| Compound | Space group | Case | Method | Remark | Result |
|---|---|---|---|---|---|
| ordered Mg₀.₇₅Cd₀.₂₅Te | P4̄3m, no. 215 | potassium at an interstitial site, ordered phase of the alloy | DD-RSH-CAM | the guest may have taken a host atom's site; this charge state isn't settled | d_min(K–Te), q = -1 3.16 angstrom |
| rhombohedral antimony tritelluride | - | potassium substitutional on antimony | HSE06 | - | d_min(K–Te), q = -2 3.28 angstrom; potassium displacement from the lattice site in the -2 charge state 0.08 angstrom |
| 2H-molybdenum ditelluride | P6₃/mmc, no. 194 | potassium substitutional on molybdenum | DD-RSH-CAM | this charge state isn't settled | d_min(K–Te), q = 0 2.98 angstrom; potassium displacement from the lattice site in the 0 charge state 0.34 angstrom; d_min(K–Te), q = -1 3.01 angstrom; potassium displacement from the lattice site in the -1 charge state 0.13 angstrom; d_min(K–Te), q = -2 3.01 angstrom; potassium displacement from the lattice site in the -2 charge state 0.05 angstrom |